[r2SCAN meta-GGA] YIn2GaN4 [Cm, #8], (010) face, 8.9-Å-thick slab: E_surf = 1.3 J/m2
[r2SCAN meta-GGA] zinc silicon nitride [P3m1, #156], (11-20) face, 6.1-Å-thick slab: average nearest-neighbour interatomic distance = 1.747 angstrom, vertical distance between the film's topmost and bottommost nuclei = 5.118 angstrom, minimum atomic pair distance r_min = 1.628 angstrom
[DFT (PBE)] zinc-blende ZnTe, substitutional selenium on the tellurium site, 1 in every 16 substituted (remark: doubtful): energy of substitution = -0.4 eV
[r2SCAN+rVV10] ordered MoSe0.5S0.5Te, 2D slab: mean in-plane stiffness (2D Young's modulus) = 103.5 N/m
[DFT (PBEsol)] ordered In0.5Ga0.5Te [R-3m, #166], (11-20) face, 4.2-Å-thick slab: VBM depth below vacuum = 5.2 eV
[DFT (PBEsol)] Ni3Cu3Al2 [P-4m2, #115], substitutional gold on the nickel site (site 2 of 3), 1 in every 12 substituted: lattice parameter a = 3.654 angstrom, unit cell dimension c = 6.959 angstrom, average distance from the dopant site to its 12 nearest neighbors = 2.595 angstrom, change in average atomic volume = 2.123 %
[WC] PdZnAl4 [R-3m, #166], neutral palladium vacancy, vs. pure elements, 24 atoms/cell (remark: doubtful: it includes the strain energy of another functional's geometry): formation energy = 3.0 eV
[DFT (PBEsol)] lutetium bismuthide, thin (001)-oriented layer, ca. 12 Å thick: density of states within about 0.2 eV of the Fermi energy = 0.152 states/eV per atom
[DFT-LDA] TiNbW2Al12 [Fmmm], Hg substituting for Al (next to 8 Al, 1 Nb, 1 Ti and 2 W), 1 in 24 (remark: doubtful: the average over energy may be far from the value at the Fermi level itself, and can even change the other way): density of states within about 0.4 eV of the Fermi energy = 0.329 states/eV per atom
[DFT (PBE)] Ga3PAsSb [P3m1], (11-20) surface, 8.2 Å film: E_surf = 0.5 J/m2
[DFT (PBE)] Al2CS [R3m], (11-20) surface, 6.8 Å film (remark: doubtful: it includes the strain energy of another functional's geometry): E_surf = 1.0 J/m2
[DFT (PBE)] Ti2GaAs3 [P-6m2, #187], substitutional silicon on the gallium site, 1 in every 4 substituted: energy of substitution = 0.4 eV
[r2SCAN meta-GGA] AlCu, thin (001)-oriented layer, film thickness ~13 Å, plane indexed on the ordered lattice: work function = 4.6 eV
[DFT (PBE)] Cs2NaInF6 [Fm-3m], Ca substituting for Na, 1 in 4: calculated largest energy gap near the Fermi level = 4.915 eV, calculated energy gap between occupied and unoccupied states = 0.000 eV
[HSE06@PBE] ordered Sn0.5Si0.5O2 [I-4, #82], (100) face, 5.3-Å-thick slab: calculated lowest direct band-gap energy E_dir = 4.403 eV
[DFT (PBEsol)] Ru2Ni2Cu [C2/m, #12], (001) face, 5.4-Å-thick slab: average nearest-neighbour interatomic distance = 2.479 angstrom, vertical distance between the film's topmost and bottommost nuclei = 4.124 angstrom, minimum atomic pair distance r_min = 2.478 angstrom